DFT results

At the r2SCAN+rVV10 level, amorphous B26C48N26 (density 2.574 g/cm³) (remark: a learned potential made the glass; this method failed its lab check; its conductivities tend to be low) shows a κAF at 100 K of 0.452 W/m-K, a κAF at 150 K of 0.821 W/m-K, a κAF at 200 K of 1.19 W/m-K, a κAF at 250 K of 1.52 W/m-K, a κAF at 400 K of 2.22 W/m-K and a κAF at 500 K of 2.50 W/m-K. According to r2SCAN+rVV10, amorphous Ge7Sb25Te68 (remark: a learned potential made the glass) has a constant-volume specific heat (harmonic approximation, 500 K) of 0.202 J/(g K) and a constant-volume specific heat (harmonic approximation, 600 K) of 0.203 J/(g K). At the r2SCAN+rVV10 level, amorphous Si70Al22Zr8 oxynitride with 44% N (remark: a learned potential made the glass) shows a constant-volume specific heat (harmonic approximation, 500 K) of 0.895 J/(g K) and a constant-volume specific heat (harmonic approximation, 600 K) of 0.953 J/(g K). At the r2SCAN+rVV10 level, amorphous Ge0.5Te0.5 (remark: a learned potential made the glass; this method failed its lab check; its conductivities tend to be low) shows a thermal conductivity at 300 K from Allen-Feldman theory of 0.174 W/m-K and an α(300 K) of 0.131 mm²/s. At the r2SCAN+rVV10 level, amorphous Sb38As20Te42 (remark: a learned potential made the glass; its conductivities tend to be high) shows an amorphous limit of thermal conductivity (Cahill–Pohl) at 300 K of 0.25 W/m-K, a κ_min (Cahill-Pohl, high-T limit) of 0.26 W/m-K, a longitudinal sound velocity of 2.28 km/s and a shear wave velocity of 1.23 km/s. According to r2SCAN+rVV10, amorphous Hf0.42Ti0.35La0.18Si0.05O1.91 (remark: a learned potential made the glass; this method failed its lab check; its conductivities tend to be low) has a κAF at 100 K of 0.386 W/m-K, a κAF at 150 K of 0.539 W/m-K, a κAF at 200 K of 0.654 W/m-K, a κAF at 250 K of 0.738 W/m-K, a κAF at 400 K of 0.876 W/m-K and a κAF at 500 K of 0.920 W/m-K. At the r²SCAN level, amorphous W62Ni14Nb13Mo11 (remark: a learned potential made the glass; some cells are partly ordered; this method failed its lab check) shows a total thermal conductivity at 600 K of 12.1 W/m-K. According to r²SCAN, Ge(Si) in amorphous Si0.4N0.4O0.2 (arithmetic mean over sites) (remark: the same calculation in HSE06 failed its lab check in oxides; a learned potential made the glass) has a transition level ε(+1/0) measured from the VBM of -0.08 eV, a transition level ε(0/-1) measured from the VBM of 3.16 eV, a transition level ε(-1/-2) measured from the VBM of 2.23 eV and a transition level ε(0/-2) measured from the VBM of 2.70 eV. According to r²SCAN, amorphous Co66Ta17B11Ga6 (remark: a learned potential made the glass) has a constant-volume specific heat (harmonic approximation, 100 K) of 0.175 J/(g K), a constant-volume specific heat (harmonic approximation, 150 K) of 0.234 J/(g K), a constant-volume specific heat (harmonic approximation, 200 K) of 0.267 J/(g K), a constant-volume specific heat (harmonic approximation, 250 K) of 0.286 J/(g K), a constant-volume specific heat (harmonic approximation, 300 K) of 0.298 J/(g K) and a constant-volume specific heat (harmonic approximation, 400 K) of 0.312 J/(g K). At the r2SCAN+rVV10 level, amorphous As10Sb20Se53Te17 (remark: a learned potential made the glass) shows a mass density of 5.11 g/cc. At the r2SCAN+rVV10 level, amorphous Ge13Se50Te37 (remark: a learned potential made the glass) shows a constant-volume specific heat (harmonic approximation, 500 K) of 0.256 J/(g K) and a constant-volume specific heat (harmonic approximation, 600 K) of 0.257 J/(g K). At the r2SCAN+rVV10 level, amorphous Hf0.44Al0.29Si0.17Zr0.1OxNy (N/(N+O) = 0.19) (remark: a learned potential made the glass) shows a constant-volume specific heat (harmonic approximation, 100 K) of 0.138 J/(g K), a constant-volume specific heat (harmonic approximation, 150 K) of 0.215 J/(g K), a constant-volume specific heat (harmonic approximation, 200 K) of 0.279 J/(g K), a constant-volume specific heat (harmonic approximation, 250 K) of 0.329 J/(g K), a constant-volume specific heat (harmonic approximation, 300 K) of 0.368 J/(g K) and a constant-volume specific heat (harmonic approximation, 400 K) of 0.421 J/(g K). According to r2SCAN+rVV10, amorphous Si0.4Al0.31Hf0.29OxNy (N/(N+O) = 0.13) (remark: a learned potential made the glass) has a constant-volume specific heat (harmonic approximation, 500 K) of 0.570 J/(g K) and a constant-volume specific heat (harmonic approximation, 600 K) of 0.601 J/(g K). At the r2SCAN+rVV10 level, amorphous Ge15S50Se35 (remark: a learned potential made the glass) shows a mean Born charge of Ge of 2.46 e, a mean Born charge of S of -0.64 e and a mean Born charge of Se of -0.12 e. According to r²SCAN, amorphous Co76P24 (remark: a learned potential made the glass) has a mass density of 7.98 g/cc. According to r2SCAN+rVV10, amorphous Al0.61Si0.26Ta0.13O1.76 (remark: a learned potential made the glass) has an amorphous limit of thermal conductivity (Cahill–Pohl) at 300 K of 1.2 W/m-K, a κ_min (Cahill-Pohl, high-T limit) of 1.4 W/m-K, a longitudinal sound velocity of 6.32 km/s and a shear wave velocity of 3.59 km/s.